RPBE run on intact Si–O bond close to the SiO2/polar-face 4H-SiC interface in model 3, 0.2 Å into the amorphous SiO2 from interface 1, the Si face, (0001), of 4H-SiC against SiO2, total charge 0, reaction: Si-O + H2O → Si-OH + H-O (remark: one path at one site in one model; a route with other bond changes is lower; HSE06 and r2SCAN have different tops; not checked against measurements) finished: forward barrier = 1.77 eV, reverse barrier = 2.11 eV
DFT-r2SCAN run on Ge dangling bond back-bonded to two Ge and one O near the GeO2/Ge(001) interface, 0.9 Å into the Ge from interface 1, total charge 0, reaction: among the atoms of Ge-H + HCl, a step that breaks Ge-H and O-H and forms Ge-Cl and H-H (remark: one path at one site in one model; a more direct path may be much lower; not checked against measurements) finished: forward barrier = 1.13 eV